Computed values

MACE-MPA-0 (machine-learned potential) run on PtPd4 (space group #87), (110) surface plane, 8.7-Å-thick slab finished: surface energy = 1.76 J/m^2
r²SCAN run on Cu4CrSe4 (space group I-42m), In substituting for Cr, 1 in 4 finished: density of electronic states g(E) within roughly 0.4 eV on either side of the Fermi level = 0.389 states/eV per atom, spin polarization near the Fermi level = 58.13 %, total magnetic moment per cell = 5.409 μ_B, largest on-site spin moment = 2.983 μ_B
HSE06 run on GaAlB2N4 (space group P3m1), Ge substituting for Ga (site 1 of 2), 12.5% Ge finished: computed maximum bandgap in the neighbourhood of the Fermi energy = 2.853 eV, computed E_LUMO − E_HOMO = 0.000 eV
r²SCAN run on Sc2Zr6SO (space group #225) finished: incompressibility = 114 GPa
HSE06 run on clinohedrite (CaH2ZnSiO5), N substitutional on O (N_O) (site 5 of 5), site fraction 1/20 (remark: doubtful) finished: computed maximum bandgap in the neighbourhood of the Fermi energy = 2.653 eV
PBEsol run on Hf2FePtSb2 (space group #122), (110) surface plane, 4.4-Å-thick slab finished: surface energy = 1.74 J/m^2
WC run on Ga4B3As7 (space group #8), Zn substitutional on Ga (Zn_Ga) (site 3 of 4), site fraction 1/12 (remark: doubtful) finished: total magnetic moment per cell = 0.000 μ_B, largest on-site spin moment = 0.000 μ_B
WC run on SrMg2PtIn (space group #107), neutral In-on-Pt antisite defect (In_Pt), 25-atom host supercell finished: density of electronic states g(E) within roughly 0.4 eV on either side of the Fermi level = 0.524 states/eV per atom
PBEsol run on ZrCoNiZn (space group F-43m), neutral Ni-on-Co antisite, 32-atom cell (remark: doubtful) finished: total magnetic moment per cell = 2.8 μ_B, largest on-site spin moment = 0.387 μ_B
LDA run on PdCu2Zn3 (space group #123) finished: volume = 12.2 Å³ per atom
r2SCAN+D3(BJ)-ATM run on K2HOBr (space group #11), (010) surface plane, 8.4-Å-thick slab finished: conduction band minimum below the vacuum level = 1.08 eV
BLYP run on TiRh8, (110) surface slab, approximately 11 Å thick, {100} in cubic notation, with palladium replacing the outermost rhodium finished: vacuum work function = 4.50 eV